HSE06 predicts that C12H8FeN4S2 (space group C2/c) has a theoretical smallest direct band-gap energy Eg,dir of 2.45 eV and a theoretical band gap with SOC of 2.45 eV.
HSE06 predicts that Ba₃CaGe₂O₈ (space group P3̄m1) has a theoretical smallest direct band-gap energy Eg,dir of 6.01 eV and a theoretical band gap with SOC of 6.00 eV.